Task: estimate the a photodiode's simulation (drift-diffusion, with HSE06's gap and AMSET on r²SCAN's bands) result for HfS3 (hafnium trisulfide) [P21/m].
Answer: quantum efficiency at 355 nm 100 %